DFT results

Formula; System; Theory; Remark; Average low-frequency dielectric constant at constant strain; Lowest principal low-frequency permittivity at constant strain, electronic plus ionic; Middle eigenvalue of the static dielectric tensor at fixed strain; Largest principal static dielectric constant at fixed strain
t-phase (P42/nmc) Hf0.5Zr0.5O2 with Gd and Ce dopants on 6.25% and 3.12% of the cation sites and compensating vacancies on 1.56% of the O sublattice; stress-free, one quasi-random Zr15Hf14Gd2CeO63 cell; DFT-HSE06; the same calculation in r2SCAN+rVV10 missed its lab check; 47.6; 22.3; 46.4; 74.0